Simulation summary

The 24 In atoms in amorphous InGaZnO4 of low density (5.24 g/cm³) (defect-free, quenched sample 2) was studied in r²SCAN (remark: not checked against measurements; a learned potential made the glass), where its rms deviation of per-atom initial-state In 1s shifts from their mean equals 0.25 eV, its most negative deviation of the initial-state indium 1s binding energy from its mean equals -0.57 eV and its highest initial-state In 1s core-level shift (CLS) with respect to the atoms' mean binding energy equals 0.46 eV.